When Mg2ZnCl6 in C2/m (+2% biaxial strain in the (100) plane) is calculated with PBE+D3(BJ), the strain energy is 2.096 meV per atom and the half-trace of the in-plane stress tensor (compression negative) is 0.876 GPa. We ran MACE-MPA-0 (machine-learned potential) on MnFeB₂ in P2₁/m (+1% biaxial strain in the (001) plane) and found that its strain energy is 2.353 meV per atom and its half-trace of the in-plane stress tensor (compression negative) is 4.783 GPa. When Hg₃Zn₅S₈ in Pm (+2% uniaxial strain along [010]) is calculated with PET-OMAD-S (machine-learned potential), the strain energy is 1.691 meV per atom and the uniaxial stress σ (positive in tension) is 1.265 GPa. We ran MACE-MPA-0 (machine-learned potential) on Si₃CGe₂ in P3m1 (+2% biaxial strain in the (0001) plane) and found that its strain energy is 5.549 meV per atom and its half-trace of the in-plane stress tensor (compression negative) is 2.478 GPa. We ran PET-OMat-S (machine-learned potential) on a two-dimensional crystal of TiSnS₃Se (+2% biaxial strain in its plane) and found that its strain energy is 6.611 meV per atom and its average in-plane stress (tensile positive) is 1.317 N/m. We ran MACE-MPA-0 (machine-learned potential) on Ni₆MoSi₆ in P6/mmm (-1.2% biaxial strain in the (0001) plane) and found that its strain energy is 4.745 meV per atom and its half-trace of the in-plane stress tensor (compression negative) is -5.570 GPa. We ran PBEsol on In₂O₃ in C2/m (+2% biaxial strain in the (100) plane) and found that its strain energy is 7.283 meV per atom and its half-trace of the in-plane stress tensor (compression negative) is 4.473 GPa. We ran PBEsol on Ruddlesden-Popper Ba₂SnO₄ (+3% biaxial strain in the (001) plane, other dimensions held) and found that its strain energy is 19.51 meV per atom and its half-trace of the in-plane stress tensor (compression negative) is 6.082 GPa. When GaSBr in Pmmn (-1.2% uniaxial strain along [010]) is calculated with SevenNet-0+D3(BJ) (machine-learned potential), the strain energy is 0.537 meV per atom and the uniaxial stress σ (positive in tension) is -0.609 GPa. We ran PET-MAD-S 1.6 (machine-learned potential) on Zr3Mo2N5 in R-3m (-0.5% biaxial strain in the (0001) plane) and found that its strain energy is 0.722 meV per atom and its half-trace of the in-plane stress tensor (compression negative) is -2.018 GPa. When Pb₂ZrNbO₆ in P4/mmm (+2% uniaxial strain along [001]) is calculated with PET-OMAD-S (machine-learned potential), the strain energy is 4.371 meV per atom and the uniaxial stress σ (positive in tension) is 4.930 GPa. When TiSi₃C₄ in P3m1 (+1.6% biaxial strain in the (0001) plane) is calculated with PBE, the strain energy is 7.985 meV per atom and the half-trace of the in-plane stress tensor (compression negative) is 7.131 GPa. When Hf₃ZrO₈ in Amm2 (+1.5% biaxial strain in the (001) plane, other dimensions held) is calculated with SevenNet-0+D3(BJ) (machine-learned potential), the strain energy is 8.934 meV per atom and the half-trace of the in-plane stress tensor (compression negative) is 8.372 GPa. When L12 AgPt3 in Pm-3m (-3% uniaxial strain along [001]) is calculated with EAM (force field), the strain energy is 5.677 meV per atom and the uniaxial stress σ (positive in tension) is -3.903 GPa. When Mg₂Ge₂N₃Cl₃ in R3 (+2.4% biaxial strain in the (10-10) plane) is calculated with SevenNet-0 (machine-learned potential), the strain energy is 6.498 meV per atom and the half-trace of the in-plane stress tensor (compression negative) is 2.536 GPa. When lonsdaleite Si (+3.6% biaxial strain in the (0001) plane) is calculated with SCC-DFTB (tight binding), the strain energy is 35.04 meV per atom and the half-trace of the in-plane stress tensor (compression negative) is 7.273 GPa. When ZnSe (-2.25% biaxial strain in the (110) plane) is calculated with PBE, the strain energy is 8.443 meV per atom and the half-trace of the in-plane stress tensor (compression negative) is -2.565 GPa. When NaYC₂O₆ in C2 (+0.8% uniaxial strain along [100]) is calculated with PBE, the strain energy is 0.134 meV per atom and the uniaxial stress σ (positive in tension) is 0.664 GPa. When In3GaTe4 in I422 (-3% biaxial strain in the (110) plane) is calculated with LDA, the strain energy is 13.93 meV per atom and the half-trace of the in-plane stress tensor (compression negative) is -2.755 GPa. We ran PET-OMat-S (machine-learned potential) on InP (+1% biaxial strain in the (001) plane) and found that its strain energy is 1.273 meV per atom and its half-trace of the in-plane stress tensor (compression negative) is 0.781 GPa. We ran PBEsol on NbZrSi₂O₈ in I4̄m2 (+3% biaxial strain in the (110) plane) (remark: doubtful) and found that its strain energy is 17.27 meV per atom. We ran PET-OMAD-S+D3(BJ) (machine-learned potential) on Hg₆SeS₂Te₃ in P31m (-2.25% biaxial strain in the (10-10) plane) and found that its strain energy is 3.856 meV per atom and its half-trace of the in-plane stress tensor (compression negative) is -0.822 GPa. When Pb₂SnTiO₆ in R3m (-2% biaxial strain in the (0001) plane) is calculated with PBE, the strain energy is 10.33 meV per atom and the half-trace of the in-plane stress tensor (compression negative) is -5.987 GPa. When AgIn in Pm (+0.8% biaxial strain in the (001) plane) is calculated with PBEsol, the strain energy is 0.718 meV per atom and the half-trace of the in-plane stress tensor (compression negative) is 0.697 GPa. When Ta2VSi6 in C222 (+3% biaxial strain in the (001) plane) is calculated with SevenNet-l3i5 (machine-learned potential), the strain energy is 19.95 meV per atom and the half-trace of the in-plane stress tensor (compression negative) is 7.290 GPa. We ran SevenNet-0 (machine-learned potential) on HfZr₂CN₂ in Imm2 (+5.4% shear strain between [010] and [100]) and found that its strain energy is 10.91 meV per atom and its shear stress σs is 5.253 GPa. When LuZn₃PAs₂ in P6̄m2 (-0.5% uniaxial strain along [0001]) is calculated with PBEsol+U, the strain energy is 0.331 meV per atom and the uniaxial stress σ (positive in tension) is -0.852 GPa. We ran r2SCAN+rVV10 on a two-dimensional crystal of WTe₂ (-1.6% uniaxial strain in its plane, at right angles to a shortest lattice vector) and found that its strain energy is 2.889 meV per atom and its uniaxial stress (tension positive) is -1.587 N/m. When K₂SnO₃ in Pnma (+4.5% biaxial strain in the (100) plane, other dimensions held) is calculated with PBEsol, the strain energy is 19.02 meV per atom and the half-trace of the in-plane stress tensor (compression negative) is 3.731 GPa. We ran MACE-MPA-0 (machine-learned potential) on La₃Ti₂N₃O₄ in I4̄m2 (+1% uniaxial strain along [110]) and found that its strain energy is 0.968 meV per atom and its uniaxial stress σ (positive in tension) is 2.304 GPa. We ran PET-OMat-S (machine-learned potential) on Co₂PtNiGe₈ in C2/m (-0.8% biaxial strain in the (001) plane) and found that its strain energy is 0.751 meV per atom and its half-trace of the in-plane stress tensor (compression negative) is -0.941 GPa. We ran PBE on C in Fd3̄m (+3% biaxial strain in the (110) plane) and found that its strain energy is 35.35 meV per atom and its half-trace of the in-plane stress tensor (compression negative) is 32.13 GPa.